compound	case	functional	remark	result
amorphous Si2N2O surface with 1.7 NH2/nm², 3.4 OH/nm² and 3.4 NH/nm²	etch step (*N)(*O)2Si(NH2) + HF(g) + NH3(g) → (*N)(*O)2SiF + NH3(g) + NH3(g) (HF replacing NH2, with NH3 as the proton's relay), at the Si atom initially bonded to two O (1.63, 1.64 Å) and two N (1.71, 1.72 Å), 1.71 Å bond cleaved, 1.18 nm² surface cell	r2SCAN+rVV10	a proton is already shared or passed in the adsorbed state; one patch of a glass that a learned potential made; one site of one small amorphous model; other bonds change too; the surface is metastable, as it has a lower form	zero-point correction to the co-adsorption energy of both molecules before reaction 0.24 eV
hydroxylated (101) surface of α-cristobalite SiO2, 4.9 OH nm⁻², all single silanols	reaction O-Ni(acac)* + H2O + H2O → O-Ni(OH)* + Hacac + H2O (co-reactant's ligand exchange; following O-H* + Ni(acac)2 → O-Ni(acac)* + Hacac; the grafted Ni is bonded to one O and one OH of the surface), 1.63 nm² slab cell	r2SCAN+rVV10	-	zero-point correction to the co-adsorption energy of both molecules before reaction 0.23 eV; zero-point correction to the reaction energy (from the separated reactants to the separated products) 0.09 eV
β-Si3N4(0001) slab capped with 6.0 NH2/nm² and 6.0 NH/nm²	etch step (*N)2(*NH)SiF + HF(g) + H2O(g) → (*N)2SiF2···*NH2 + H2O(g) (HF adding across the Si-N back bond (to *NH), with H2O as the proton's relay; biaxially strained by -4%), periodic slab with a lateral area of 1.38 nm²	r2SCAN+rVV10	-	zero-point correction to the co-adsorption energy of both molecules before reaction 0.14 eV